PET-OMat-S (machine-learned potential) gives Ag5 Hf4 Zr1 (P4/mmm) a shear modulus (Hill average) of 22.87 GPa, a Young's modulus (Hill average) of 63.97 GPa, an elastic constant C11 of 110.5 GPa, an elastic constant C12 of 102.7 GPa, an elastic constant C13 of 93.47 GPa and an elastic constant C33 of 154.2 GPa.

PBEsol+DMFT predicts that Co1 Ga1 Ru1 V1 (F-43m) (keeping the RuFeCoGa lattice) has a largest lasting moment of a d shell in the paramagnet of 0.590 μB, a largest instantaneous moment of a d shell of 1.794 μB and a mass enhancement of the quasiparticles of 1.729.

MACE-MPA-0 (machine-learned potential) gives Ni4 Zr3 (I4/mmm) a shear modulus (Hill average) of 47.76 GPa, a Young's modulus (Hill average) of 125.3 GPa, an elastic constant C11 of 164.5 GPa, an elastic constant C12 of 96.51 GPa, an elastic constant C13 of 82.85 GPa and an elastic constant C33 of 150.3 GPa.

r2SCAN gives Ga1 Ge1 In2 Zn2 (P1) (+1.6% (001) biaxial strain) a lattice constant a of 4.127 Å, a lattice constant b of 5.360 Å, a lattice constant c of 6.247 Å, a density of 6.850 g/cm³, a mean distance to the nearest neighbour of 2.704 Å and a shortest distance from Ga to its first shell of neighbours of 2.686 Å.

HSEsol predicts that Cd1 Mg3 S3 Te1 (R3m) has a calculated band gap of 2.39 eV.

vdW-DF-C09 predicts that GeSiC (I-4m2) has a calculated band gap of 0.00 eV.

PET-MAD-S 1.6 (machine-learned potential) gives Mg1 Se4 Zn3 (C2/m) a formation energy of -0.76 eV/atom.

MACE-MPA-0 (machine-learned potential) predicts that Al1 Co2 Pb2 (P-3m1) has a shear modulus (Hill average) of 14.01 GPa, a Young's modulus (Hill average) of 37.37 GPa, an elastic constant C11 of 108.2 GPa, an elastic constant C12 of 43.92 GPa, an elastic constant C13 of 14.48 GPa and an elastic constant C33 of 36.52 GPa.